Simulation summary

Task: estimate the HSE06 on r²SCAN geometries result for an In atom (bonded to 5 O at 2.04 to 2.27 Å) in low-density amorphous structure of InGaZnO4 at 4.75 grams per cubic centimetre (defect-free, melt-quenched sample 3) (remark: such values missed their lab check, which had only other elements; a learned potential made the glass).
Answer: C_Q (e²qQ/h) of ¹¹⁵In -146 MHz